Calculated properties

AlTi4Te8 in F-43m by r2SCAN+rVV10 => mean Bader basin volume (Al) 8.9 Å³, mean Bader basin volume (Ti) 11.5 Å³, mean Bader basin volume (Te) 37.8 Å³
La2Ag5Zn5 in Pmmm by r2SCAN => theoretical band gap 0.00 eV
Ag6Au5Zn in Immm by r2SCAN => mean interband ε2 from 800 to 2500 nm 15
CuAu3GaAl in P21/m by r2SCAN => resistivity times mean free path along worst axis 17.0 ×10⁻¹⁶ Ω m²
calcium chlorite in Ccce by r2SCAN+rVV10 => bulk over shear modulus 1.44, longitudinal sound speed 4.98 km/s, transverse sound speed 2.99 km/s, mean sound speed 3.31 km/s, Debye temperature 408 K, minimum lattice thermal conductivity 1.0 W/(m K)
TaCoRuSn in F-43m by r2SCAN => mean electron mass 0.41 electron masses
C12H18MnO14S2 in P-1 by r2SCAN+U+rVV10 => electrons per atom (filled shells, O 2p) 4.9, band centre from the valence band top (filled shells, O 2p) -4.80 eV, electrons per atom (filled shells, S 3p) 3.7, band centre from the valence band top (filled shells, S 3p) -4.09 eV
LaScNiP2 in P63mc by r2SCAN => nearest neighbours (Ni–P) 2.38 Å, nearest neighbours (Sc–Ni) 2.63 Å, nearest neighbours (La–P) 2.99 Å
SrPdSn6 in Amm2 by r2SCAN => states at the Fermi level 0.43 per eV per atom
Ca3ScRh8 in R3m by r2SCAN => reflectance (450 nm) 64 %, reflectance (550 nm) 67 %, reflectance (633 nm) 73 %, reflectance (650 nm) 74 %
VSnSb in Fddd by r2SCAN => sizes of spin moments (with spin-orbit coupling, V) 1.15 μB
ThMnPN in P4/nmm by r2SCAN => energy above hull 0.0 meV/atom, cohesive energy 5.81 eV/atom, density 7.64 g/cm³, formation energy with spin-orbit coupling -1.471 eV/atom
SrCu2InS4 in I-42m by r2SCAN => electrons per atom (filled shells, Cu 3d) 9.6, band centre from the Fermi level (filled shells, Cu 3d) -2.35 eV, electrons per atom (filled shells, In 5s) 1.0, band centre from the Fermi level (filled shells, In 5s) -7.08 eV, electrons per atom (filled shells, In 5p) 1.6, electrons per atom (filled shells, S 3p) 4.9
SrYRh2Zn in Imm2 by r2SCAN => volume 21.0 Å³ per atom
La2CoNi3 in R-3m by r2SCAN (remark: With all its spins parallel, the crystal lies 32 meV per spin above this order in r2SCAN, which is far more than in the model. So its spins don't follow the model, and none of these values can be relied on) => mean spins with what they induce (Co) 0.99 μB
Nb3InB2 in P63/mmc by r2SCAN => electrons per atom (filled shells, Nb 4d) 4.1, band centre from the Fermi level (filled shells, Nb 4d) -2.61 eV, electrons per atom (filled shells, In 5s) 1.1, band centre from the Fermi level (filled shells, In 5s) -5.38 eV, electrons per atom (filled shells, In 5p) 2.1, band centre from the Fermi level (filled shells, In 5p) -2.62 eV
CoCrS3 in P21/m by r2SCAN => gap slope with pressure -52.5 meV/GPa, theoretical gap slope with log volume 3.82 eV, theoretical least direct gap slope with log volume 2.06 eV, log moment slope with log volume 0.35, hydrostatic bulk modulus 72.7 GPa
LaCeTi2O6 in Pmn21 by HSE06 => theoretical band gap 1.60 eV
SrLa3Te4 in Cmmm by r2SCAN+rVV10 => elastic constant (C11) 89.2 GPa, elastic constant (C12) 11.7 GPa, elastic constant (C13) 61.7 GPa, elastic constant (C22) 139 GPa, elastic constant (C23) 11.3 GPa, elastic constant (C33) 89.1 GPa
La2Pd6P in R-3m by r2SCAN => states at the Fermi level per eV per atom of its element (La 5d) 0.67, states at the Fermi level per eV per atom of its element (La 4f) 0.071, states at the Fermi level per eV per atom of its element (Pd 4d) 0.29, states at the Fermi level per eV per atom of its element (P 3p) 0.55
Ta3SeIBr6 in P3m1 by r2SCAN+rVV10 => hole mass (in the ab plane) 6.4 m_e, hole mass (along c) 6.2 m_e
Zr2TiIr3 in Imma by r2SCAN => field gradient Vzz (Ti) -1.82 ×10²¹ V/m², field gradient's asymmetry (Ti) 0.54, quadrupole coupling size (Ti) 10.9 MHz, highest NQR line (Ti) 2.26 MHz
Mg6MnPt5 in Immm by r2SCAN => site moments (Mn) 4.05 μB
HfZrO4 in I41md by r2SCAN => gap slope with pressure 1.5 meV/GPa, theoretical gap slope with log volume -0.28 eV, theoretical least direct gap slope with log volume -0.85 eV, hydrostatic bulk modulus 188 GPa